DFT results

Calculations on an In atom (neighbours O at 2.06, 2.12, 2.15, 2.29, 2.31 and 2.45 Å; nearest metal Zn at 2.93 Å; 3.43 Å from the defect) at interstitial H (charge +1; as a hydroxyl; nearest metals Zn at 2.5 Å, Ga at 2.6 Å, In at 2.6 Å, Zn at 2.9 Å and In at 3.1 Å) in amorphous InGaZnO4 (cooled at 270 K/ps) with HSE06 ΔSCF on r2SCAN geometries (remark: not checked against measurements; a learned potential made the glass; without the cell's charged background, about 0.2 eV higher per unit of positive charge) yield a core-electron binding energy shift ΔCEBE of In 3d from the In mean in the defect-free film of -0.07 eV.